Crystal	Symmetry	Case	Functional	Result
C11H10BrF3N2O3S	P-1, triclinic	-	r2SCAN+rVV10 shifted to the HSE06 gap	onset of direct absorption at 1 per μm 5.11 eV; calculated onset above band gap 0.07 eV; onset of direct absorption at 10 per μm 5.55 eV; direct absorption at 589 nm 0.00 per μm; efficiency of an ideal solar cell 0.5 μm thick by direct absorption 0.0 %
Cs2ZnPH	P2_1/m, monoclinic	-	HSE06	calculated band gap 2.29 eV
Sc4AgAu2Zn	R-3m	-	r²SCAN	width of hyperbolic range 0.00 eV; mean interband ε2 from 800 to 2500 nm 19
Mg2CdSe3	Cc, monoclinic	-	r2SCAN+rVV10	elastic constant (C46) -7.1 GPa
Ca2SnP	Cmcm, orthorhombic	Sn-119 Moessbauer spectrometry	r2SCAN+rVV10	isomer shift against CaSnO3 or SnO2 (Sn) 2.49 mm/s; quadrupole splitting (Sn) 0.51 mm/s; field gradient Vzz (Sn) -6.03 ×10²¹ V/m²; field gradient's asymmetry (Sn) 0.28
Cs3Ge2I4Br3	Immm, orthorhombic	-	r2SCAN+rVV10	volume 40.2 Å³ per atom
LiTiSi2O6 clinopyroxene	C2/c, monoclinic	-	r2SCAN+U	electrons per atom (filled shells, Ti 3d) 2.1; band centre from the valence band top (filled shells, Ti 3d) -3.36 eV; electrons per atom (filled shells, Si 3p) 0.9; band centre from the valence band top (filled shells, Si 3p) -7.13 eV; electrons per atom (filled shells, O 2p) 5.2; band centre from the valence band top (filled shells, O 2p) -5.33 eV
Sc2WSi2	P4/mbm	-	r²SCAN	formation energy -0.61 eV per atom
CaGe(SO4)3	R3c, rhombohedral	-	r²SCAN	formation energy -1.74 eV per atom
CdGaON	Pca2_1, orthorhombic	-	HSE06	calculated least direct gap 1.65 eV; calculated band gap with spin-orbit coupling 1.64 eV
K3Ge(OH)S3·H2O	P-1, triclinic	-	r²SCAN	volume 19.4 Å³ per atom
WPt2	Immm	-	r²SCAN	elastic constant (C11) 527 GPa; elastic constant (C12) 259 GPa; elastic constant (C13) 149 GPa; elastic constant (C22) 468 GPa; elastic constant (C23) 244 GPa; elastic constant (C33) 552 GPa
Sc5GaS4	I4/m, tetragonal	-	r²SCAN	field gradient Vzz (Ga) 1.60 ×10²¹ V/m²; field gradient's asymmetry (Ga) 0.00; quadrupole coupling size (Ga) 6.60 MHz; highest NQR line (Ga) 3.30 MHz; field gradient Vzz (S) -0.64 ×10²¹ V/m²; field gradient's asymmetry (S) 0.70
FeSi4P4	P1, triclinic	-	r²SCAN	mean Bader basin volume (Fe) 11.9 Å³; mean Bader basin volume (Si) 10.5 Å³; mean Bader basin volume (P) 22.3 Å³
Na3Y2ScO6	C2/m	-	HSE06	calculated band gap 6.05 eV
Lu3Ir2Hg	P4/mmm, tetragonal	Ir-193 Moessbauer spectrometry	r²SCAN	isomer shift against Ir metal (Ir) 1.20 mm/s